First-principles data

With LAK, we obtain for GaAlIn₆As₄Sb₄ [Pm] a calculated band gap of 0.0 eV.